We ran r²SCAN on a disordered solid solution of SrZrxSn1−xO3 (x = 0.875) in #62 and found that its mixing energy is -3.4 meV/atom, its interaction parameter is -0.153 eV per shared site, its density is 5.54 g/cm³ and its volume above Vegard's law is 0.0 %.
When a disordered solid solution of Bi8Te6.75Se2.25 in #166 is calculated with r2SCAN+rVV10, the mixing energy is 6.4 meV/atom, the interaction parameter is 0.065 eV per shared site, the density is 7.86 g/cm³ and the volume above Vegard's law is 0.2 %.
When a disordered solid solution of PbxMg1−xS (x = 0.745) in #225 is calculated with r2SCAN+rVV10, the mixing energy is 53.2 meV/atom, the interaction parameter is 0.561 eV per shared site, the density is 6.60 g/cm³ and the volume above Vegard's law is 2.0 %.
We ran r²SCAN on a disordered solid solution of FexNi1−xSi (x = 0.5) in #198 and found that its mixing energy is -57.6 meV/atom, its interaction parameter is -0.461 eV per shared site, its density is 6.55 g/cm³ and its volume above Vegard's law is -2.1 %.
When a disordered solid solution of PbxCu1−xS (x = 0.867) in #225 is calculated with r2SCAN+rVV10 (remark: The cell didn't keep the structure that is given, since its atoms moved up to 1.4 Å from their sites, so its values are those of a distorted form), the mixing energy is 54.9 meV/atom, the interaction parameter is 0.950 eV per shared site, the net spin moment is 0.01 μB/atom, the density is 7.27 g/cm³ and the volume above Vegard's law is 3.4 %.
When a disordered solid solution of MgxCa1−xCN2 (x = 0.5) in #166 is calculated with r²SCAN, the mixing energy is 21.0 meV/atom, the interaction parameter is 0.335 eV per shared site, the density is 2.39 g/cm³ and the volume above Vegard's law is -0.3 %.
We ran r2SCAN+rVV10 on a disordered solid solution of Sn(S1−xTex)2 (x = 0.2595) in #164 and found that its mixing energy is 33.5 meV/atom, its interaction parameter is 0.261 eV per shared site, its density is 4.93 g/cm³ and its volume above Vegard's law is 3.3 %.
When a disordered solid solution of LuxGd1−xTaO4 (x = 0.5) in #13 is calculated with r²SCAN, the mixing energy is 3.0 meV/atom, the interaction parameter is 0.071 eV per shared site, the net spin moment is 0.00 μB/atom, the density is 9.28 g/cm³ and the volume above Vegard's law is 0.0 %.